Calculated properties

| crystal | symmetry | system | functional | remark | formation energy [eV] |
|---|---|---|---|---|---|
| Ba2Pt6GaGe | R-3m | neutral Pt interstitial, 30-atom cell, from the pure elements | HSE06 | doubtful: it includes the strain energy of another functional's geometry | 1.2 |
| tetragonal ZrPd5Ga | P4/mmm, no. 123 | neutral vacancy on the zirconium sublattice, 28 atoms per supercell, pure elements as reference | PET-MAD-S 1.6 (machine-learned potential) | - | 4.1 |
| PdZrMoSe6 | Cm | neutral Se vacancy (site 1 of 6), 27-atom cell, from the pure elements | r2SCAN+SOC | doubtful: it includes the strain energy of another functional's geometry | 1.1 |
| orthorhombic LaGaSe2 | Pmc21, no. 26 | neutral vacancy on the lanthanum sublattice, 32 atoms per supercell, pure elements as reference | PBEsol | - | 5.6 |
| triclinic Cd4Sn5GeO16 | P-1, no. 2 | neutral vacancy on the oxygen sublattice (site 8 of 8), 26 atoms per supercell, pure elements as reference | SevenNet-0+D3(BJ) (machine-learned potential) | - | 2.9 |
| LaRu2Ga3 | P6/mmm | neutral La vacancy, 36-atom cell, from the pure elements | PBEsol | - | 3.7 |
| hexagonal YCo3Cu2 | P6/mmm, no. 191 | neutral vacancy on the copper sublattice, 36 atoms per supercell, pure elements as reference | BEEF-vdW | doubtful: it includes the strain energy of another functional's geometry | 0.9 |
| trigonal Nb4V2CN5 | P3m1, no. 156 | neutral vacancy on the carbon sublattice, 48 atoms per supercell, pure elements as reference | PBEsol | - | 1.4 |